Simulation summary

TASK gives near-interfacial O-site C in a heterostructure of amorphous Al$_2$O$_3$ on bixbyite-phase In$_2$O$_3$(001) (in bixbyite In$_2$O$_3$, 6.2 Å from interface 1) (remark: one site in one model; a nearby site is lower; a lower state of another sort isn't counted; includes a wider rearrangement of the stack; an unsure charge correction; the same calculation in HSE06 missed its lab check) a thermodynamic charge transition level ε(+4/+2) above the valence-band maximum of bixbyite In$_2$O$_3$ of 1.76 eV.